First-principles data

According to r2SCAN+U+V (U and V by linear response), tetragonal CdFeS2 [P-4m2, tetragonal] (element: Fe) has a highest r2SCAN+U+V on-site magnetic moment of 3.54 μB. According to r2SCAN+U+V (U and V by linear response), β-MnS (element: Mn) has a highest r2SCAN+U+V on-site magnetic moment of 4.38 μB.